Computed values

- CuHf$_{2}$Zn (space group P4/mmm): rMS-RPBEl density of states within about 0.2 eV of the Fermi level 1.065 states/eV per atom, mean Fermi velocity 2.274 10⁵ m/s
- CaGeRh$_{3}$Sn (space group P$\bar{6}$m2): optB88-vdW (remark: doubtful) density of states within about 0.4 eV of the Fermi level 0.508 states/eV per atom
- WMoRu2 (space group P4/mmm): RPA@r²SCAN energy of formation 0.09 eV/atom
- HgZn3S3Te (space group P3m1): PBEsol (remark: without LO-TO splitting) top optical phonon 328 cm-1
- In$_{3}$Ir$_{2}$Mg$_{3}$Ru (space group P$\bar{6}$2m): r²SCAN density of states within about 0.2 eV of the Fermi level 0.617 states/eV per atom
- FeN$_{2}$ (space group Pnnm): HSE06 net moment 0.00 μB/atom
- B$_{6}$Nb$_{2}$W (space group R$\bar{3}$m): PBEsol density of states within about 0.2 eV of the Fermi level 0.407 states/eV per atom
- Ag$_{2}$As (space group P4/nmm): PBEsol theoretical band gap 0.00 eV
- Al$_{2}$CuRh (space group P4/mmm): PBEsol volume 13.1 Å³/atom
- NiPt$_{2}$Ru$_{3}$ (space group P4/mmm), (100) biaxial strain, ε = +1.5%: optB86b-vdW volume 13.9 Å³/atom
- IrRbSe$_{2}$ (space group R$\bar{3}$m): PBEsol energy of formation -0.61 eV/atom
- AsO$_{6}$SbSc$_{2}$ (space group R3m), (10$\bar{1}$0) biaxial strain, ε = -0.8%: LDA theoretical band gap 3.72 eV
- Pt$_{3}$SrTl$_{2}$ (space group P6/mmm): r²SCAN lowest optical phonon at the zone centre (negative if imaginary) -55.73 cm⁻¹
- Ca$_{4}$OTe$_{3}$ (space group Pm$\bar{3}$m): SOGGA (remark: doubtful: the cell and its end members may not have kept one structure) energy of mixing from CaO and CaTe in the Fm-3m structure 411.0 meV/atom
- AlNbO$_{4}$ (space group C2/c): rMGGAC (remark: doubtful) mean electron mass 1.89 m_e
- ClF$_{5}$FrPt (space group Cm): HSE06 (remark: doubtful: it relaxed to a cell whose proportions differ from the given one's by over 8%) density of states within about 0.4 eV of the Fermi level 0.411 states/eV per atom, highest zone-centre vibration of the computed cell 621.5 cm⁻¹, energy of mixing from FrPtF6 and FrPtCl6 in the R-3m structure -18.47 meV/atom